DFT results

Task: estimate the r2SCAN+rVV10 result for polar o-HfO$_{2}$ with 6.25% of the cations replaced by La and 1.56% of the O sites left vacant as compensation (film orientation (001), +1% biaxial strain, Hf$_{30}$La$_{2}$O$_{63}$ simulation cell, one quasi-random structure).
Answer: average Born effective charge of La 4.28 e, average Born effective charge of Hf 5.17 e and average Born effective charge of O -2.60 e

Task: estimate the HSE06-D3//r2SCAN+rVV10 result for HI on the hydroxylated ($\bar{1}$11) facet of monoclinic-phase ZrO$_{2}$ bearing 4.5 bridging OH nm⁻² (undissociated, 0.75 molecules/nm²) (remark: not checked against measurements; at best metastable, as a reacted form is lower in r2SCAN+rVV10).
Answer: adsorption energy, negative when adsorption is favourable -0.61 eV

Task: estimate the LDA result for magnesium- and silicon-codoped wurtzite GaN, with 16.7% and 16.7% of cation sites occupied, respectively (film orientation (0001), +2% biaxial strain, Ga$_{32}$Mg$_{8}$Si$_{8}$N$_{48}$ simulation cell, one quasi-random structure) (remark: not checked against measurements).
Answer: static dielectric tensor component ε$_{11}$ = ε$_{22}$ at constant strain (3 ∥ c) 10.44 and κ$_{33}$ (static, fixed strain) 11.00

Task: estimate the ωB97X-D3(BJ) result for the gas-phase reaction Nb((CH$_{3}$)$_{3}$CN)(N(CH$_{3}$)$_{2}$)3 + SiH$_{4}$ → Nb((CH$_{3}$)$_{3}$CNH)(N(CH$_{3}$)$_{2}$)3(SiH$_{3}$).
Answer: H–Si distance in the product (broken bond) 2.64 Å, Mayer bond order (MBO) of the cleaved H–Si bond in the product 0.00, length of the new niobium–silicon bond in the reaction product 2.59 Å, MBO of the newly formed Nb–Si bond in the product 0.96, length of the new hydrogen–nitrogen bond in the reaction product 1.01 Å and MBO of the newly formed H–N bond in the product 0.95